With DFT-r2SCAN, we obtain for Sc$_2$Zn$_{15}$Ga$_2$ (R$\bar{3}$m, no. 166) a wavelength of the dip in reflectivity of 660 nm and a reflectivity at the dip of 59 %.
With DFT-r2SCAN, we obtain for NiPt2Sn4 (R-3m) a wavelength of the dip in reflectivity of 570 nm and a reflectivity at the dip of 55 %.
Calculations on La$_2$Pt$_4$AgAl$_3$ (P$\bar{4}$m2, no. 115) with DFT-r2SCAN yield a wavelength of the dip in reflectivity of 470 nm and a reflectivity at the dip of 40 %.
With DFT-r2SCAN, we obtain for Y$_3$MgRh$_4$ (R$\bar{3}$m, no. 166) a wavelength of the dip in reflectivity of 400 nm and a reflectivity at the dip of 36 %.
Calculations on CaMg$_3$Ni$_2$ (P6/mmm, no. 191) with DFT-r2SCAN yield a wavelength of the dip in reflectivity of 620 nm and a reflectivity at the dip of 57 %.
Calculations on ThSbTe (P4/nmm, no. 129) with r2SCAN+rVV10 yield a wavelength of the dip in reflectivity of 670 nm and a reflectivity at the dip of 29 %.
Calculations on PtAuGa$_2$ (C2/m, no. 12) with DFT-r2SCAN yield a wavelength of the dip in reflectivity of 690 nm and a reflectivity at the dip of 56 %.
Calculations on Mg$_5$Ag$_6$Sn (Cmmm, no. 65) with DFT-r2SCAN yield a wavelength of the dip in reflectivity of 580 nm and a reflectivity at the dip of 68 %.
With DFT-r2SCAN, we obtain for TiNbPd4 (Pmmm) a wavelength of the dip in reflectivity of 570 nm and a reflectivity at the dip of 49 %.
With DFT-r2SCAN, we obtain for HfPd$_4$Al$_5$ (P4/mmm, no. 123) a wavelength of the dip in reflectivity of 420 nm and a reflectivity at the dip of 35 %.
With DFT-r2SCAN, we obtain for Hf$_3$CP$_2$ (P$\bar{3}$m1, no. 164) a wavelength of the dip in reflectivity of 540 nm and a reflectivity at the dip of 34 %.
Calculations on Mg$_2$PdAg$_5$ (Pbam, no. 55) with DFT-r2SCAN yield a wavelength of the dip in reflectivity of 430 nm and a reflectivity at the dip of 40 %.
With DFT-r2SCAN, we obtain for Ti$_2$IrZn (P4/mmm, no. 123) a wavelength of the dip in reflectivity of 400 nm and a reflectivity at the dip of 41 %.
Calculations on Li4RhH6 (R-3c) with DFT-r2SCAN yield a wavelength of the dip in reflectivity of 490 nm and a reflectivity at the dip of 3 %.
Calculations on Hf$_2$ZrIrAg$_2$Al$_3$ (Amm2, no. 38) with DFT-r2SCAN yield a wavelength of the dip in reflectivity of 540 nm and a reflectivity at the dip of 44 %.
With DFT-r2SCAN, we obtain for Hf$_4$GaAsN$_2$ (P$\bar{6}$m2, no. 187) a wavelength of the dip in reflectivity of 520 nm and a reflectivity at the dip of 51 %.